Computed values

crystal & symmetry & theory & result \\
\hline
ClEuHfO3 & C2/m, no. 12 & r2SCAN & effective density of valence states at 300 K 3.5e+20 per cm³; distance to the next valence band of its spin 0.00 eV; distance to the valence top of the other spin 0.53 eV \\
Cl6CrRbTl2 & P21/c, no. 14 & r2SCAN+U+rVV10 & effective density of valence states at 300 K 3.4e+20 per cm³; distance to the next valence band of its spin 0.00 eV; distance to the valence top of the other spin 0.15 eV \\
MnRhPuO6 & C2/c & r2SCAN+U & effective density of valence states at 300 K 9.5e+19 per cm³; distance to the next valence band of its spin 0.00 eV; distance to the valence top of the other spin 0.53 eV \\
O10PaTh4 & I4/m, no. 87 & r2SCAN & effective density of valence states at 300 K 2.2e+20 per cm³ \\
Cr3O16P4Sb & Pm, no. 6 & r2SCAN+U & effective density of valence states at 300 K 1.4e+20 per cm³; distance to the next valence band of its spin 0.78 eV; distance to the valence top of the other spin 0.10 eV \\
Cr4F11O & P1, no. 1 & r2SCAN+U & effective density of valence states at 300 K 1.1e+21 per cm³; distance to the next valence band of its spin 0.25 eV; distance to the valence top of the other spin 2.03 eV \\
BaCoO8Se2 & R-3, no. 148 & r2SCAN+U & effective density of valence states at 300 K 7.5e+20 per cm³; distance to the next valence band of its spin 0.07 eV; distance to the valence top of the other spin 0.36 eV \\
Ag3ClF4 & Cc & r2SCAN & effective density of valence states at 300 K 1.4e+20 per cm³; distance to the next valence band of its spin 0.00 eV; distance to the valence top of the other spin 0.05 eV \\
NaIn2MoF8 & C2/m & r2SCAN+U & effective density of valence states at 300 K 1.7e+20 per cm³; distance to the next valence band of its spin 0.24 eV; distance to the valence top of the other spin 0.35 eV \\
CrH2O6Pu & P-1, no. 2 & r2SCAN & effective density of valence states at 300 K 2e+19 per cm³; distance to the next valence band of its spin 0.63 eV; distance to the valence top of the other spin 1.15 eV \\
F8K3Mo & C2/c, no. 15 & r2SCAN+U & effective density of valence states at 300 K 1.3e+21 per cm³; distance to the next valence band of its spin 0.00 eV; distance to the valence top of the other spin 1.57 eV \\
La2NiO6Tl & P21/c, no. 14 & r2SCAN+U & effective density of valence states at 300 K 2.4e+19 per cm³; distance to the next valence band of its spin 0.65 eV; distance to the valence top of the other spin 0.72 eV \\
Cl6CuMnTl2 & I4/m, no. 87 & r2SCAN+U & effective density of valence states at 300 K 2.5e+19 per cm³; distance to the next valence band of its spin 1.02 eV; distance to the valence top of the other spin 0.84 eV \\
AlMo4S8 & R3m, no. 160 & r2SCAN & effective density of valence states at 300 K 2.9e+20 per cm³; distance to the next valence band of its spin 0.03 eV; distance to the valence top of the other spin 0.09 eV \\
Br4Cu2Mn & I-42m, no. 121 & r2SCAN+U+rVV10 & effective density of valence states at 300 K 7.8e+19 per cm³; distance to the next valence band of its spin 0.00 eV; distance to the valence top of the other spin 0.16 eV \\
MgV3O8 & Cm & r2SCAN+U & effective density of valence states at 300 K 6.9e+20 per cm³; distance to the next valence band of its spin 1.00 eV; distance to the valence top of the other spin 1.05 eV \\
Ca3Cu2NiO16P4 & P21, no. 4 & r2SCAN+U & effective density of valence states at 300 K 4.4e+20 per cm³; distance to the next valence band of its spin 0.00 eV; distance to the valence top of the other spin 0.36 eV \\
CoMnPa2O8 & I-4 & r2SCAN+U & effective density of valence states at 300 K 7.3e+19 per cm³; distance to the next valence band of its spin 0.21 eV; distance to the valence top of the other spin 0.36 eV \\
MgNiFe4O8 & R3m & r2SCAN+U & effective density of valence states at 300 K 1.2e+20 per cm³; distance to the next valence band of its spin 0.00 eV; distance to the valence top of the other spin 0.77 eV \\
C3N6Yb2 & R-3c, no. 167 & r2SCAN & effective density of valence states at 300 K 3.4e+19 per cm³; distance to the next valence band of its spin 0.07 eV; distance to the valence top of the other spin 0.18 eV \\
Cl6CsNaNb & P-31c, no. 163 & r2SCAN+rVV10 & effective density of valence states at 300 K 2.2e+20 per cm³; distance to the next valence band of its spin 0.00 eV; distance to the valence top of the other spin 2.58 eV \\
Ca7Cr2Mn6O23Sr & P1, no. 1 & r2SCAN+U & effective density of valence states at 300 K 6.4e+20 per cm³; distance to the next valence band of its spin 0.01 eV; distance to the valence top of the other spin 0.99 eV \\
CrF3 (chromium trifluoride) & R-3, no. 148 & r2SCAN+U+rVV10 & effective density of valence states at 300 K 3.1e+21 per cm³; distance to the next valence band of its spin 0.01 eV; distance to the valence top of the other spin 2.34 eV \\
Ba5O14V5 & C2/m, no. 12 & r2SCAN+U & effective density of valence states at 300 K 5.9e+19 per cm³; distance to the next valence band of its spin 0.13 eV; distance to the valence top of the other spin 2.21 eV \\